DFT results

compound, method, length of the breaking Ti-C bond in the transition state [Å], "absolute value of the transition-state imaginary frequency, frozen slab [1/cm]", net atomic Bader charges summed over the adsorbate in the transition state [e], ΔZPE‡ (forward) [eV]
reaction Ti(CH3)Cp2* → Ti(CH3)(Cp)* + (Cp)* on Si/Ti-terminated C54-TiSi2(131) (axes a < b < c), rev-vdW-DF2, 2.86, 73, -0.19, -0.02